DFT results

Ca2Al3As3 [P4mm]
functional: DFT-LDA
remark: doubtful: it includes the strain energy of another functional's geometry
energy of formation: -0.49 eV per atom

niobium monophosphide [P6_3/mmc], wurtzite-type initial configuration
functional: DFT-LDA
energy of formation: -0.57 eV per atom

SbBN2 [P3m1]
functional: SCAN
remark: doubtful: it includes the strain energy of another functional's geometry
energy of formation: 0.38 eV per atom

ZrAg2 [I4/mmm]
functional: SCAN
remark: doubtful: it includes the strain energy of another functional's geometry
energy of formation: -0.10 eV per atom

WSnSe4 [P3m1]
functional: PET-MAD-S 1.6 (machine-learned potential)
remark: doubtful: it includes the strain energy of another functional's geometry
energy of formation: -0.29 eV per atom

VWO4 [Pmn2_1]
functional: DFT (PBE)
energy of formation: -2.15 eV per atom

MgAl2HfO6 [R32]
functional: DFT (PBEsol)
energy of formation: -3.01 eV per atom

Al6P5As [P3m1]
functional: DFT (PBEsol)
energy of formation: -0.55 eV per atom

HfZr2WC4 [Cm]
functional: rev-vdW-DF2
remark: doubtful: it includes the strain energy of another functional's geometry
energy of formation: -0.77 eV per atom

GeSSe [P3m1]
functional: DFT-LDA
energy of formation: -0.24 eV per atom

GeAs2S2Te2 [R-3m]
functional: rev-vdW-DF2
energy of formation: -0.07 eV per atom

TiSi2O6 [C222]
functional: SevenNet-0 (machine-learned potential)
energy of formation: -2.91 eV per atom

Al5PAs4 [R3m]
functional: r2SCAN+D3(BJ)
remark: doubtful: it includes the strain energy of another functional's geometry
energy of formation: -0.62 eV per atom

indium(II) sulfide, two-dimensional crystal
functional: DFT (PBE)
energy of formation: -0.52 eV per atom

SnGe5N8 [R-3m]
functional: PET-OMat-S+D3(BJ) (machine-learned potential)
energy of formation: -0.07 eV per atom

Al2GaN2As [P3m1]
functional: PBE+D3(BJ)
energy of formation: -0.65 eV per atom